Computed values

| Formula | Case | Functional | Outward normal displacement Δz of SiF2 at 244.73 fs [Å] |
|---|---|---|---|
| F-modified Si(100) (10.2 F atoms/nm² added to the clean p(2×2) buckled-dimer surface) | recoil ejection of SiF2 from the surface, single trajectory, recoil energy 5.413 eV, whole SiF2 group kicked along the outward surface normal, 2 Si–Si bonds to the surface, group's Si atom 1.49 Å below the topmost atom, 1.18 nm² cell, 0 K | r²SCAN molecular dynamics | 3.52 |